{"compound": "Sb2Se2S", "space_group": "R-3m", "system": "Zn on Sb's site", "method": "the study of a defect (r2SCAN+rVV10, against HSE06's band edges)", "ΔH_f of the defect at E_F = E_VBM + E_g/2 in its most favorable growth limit [eV]": 0.29}